DFT results

| Compound | Space group | Case | Method | Computed band gap Eg [eV] | measured |
|---|---|---|---|---|---|
| BaBi2O6 | P-31m | start: r²SCAN | GW (G₀W₀@r2SCAN) | 3.34 | band gap 1.93 eV (PbSb2O6 type) |
| Ca2P2S6 | P21/c, #14 | - | HSE06 | 4.24 | - |
| Cu2MgSiSe2S2 | C2 | - | HSE06 | 2.54 | - |
| α-cadmium orthotellurate | - | - | DD-RSH-CAM with spin-orbit coupling | 3.49 | - |
| CuInS4Si | I-4, #82 | - | an optimally tuned hybrid with spin-orbit coupling | 3.08 | - |
| AuBe7S16Zn8 | P1, #1 | - | HSE06 | 0.78 | - |
| AgCuSiTe4Zn | I-4, #82 | - | HSE06 | 1.64 | - |
| As3SbSe6 | P21/m, #11 | - | an optimally tuned hybrid with spin-orbit coupling | 0.85 | - |
| AgNSc3 | C2/c, #15 | - | HSE06 | 0.00 | - |
| Sb3Ti5 | Pnma, #62 | - | PBEsol | 0.00 | - |
| AsCuGa2Te2 | Cc, #9 | - | HSE06 | 1.07 | - |
| Ba6ThO8 | Fm-3m | - | HSE06 | 4.09 | - |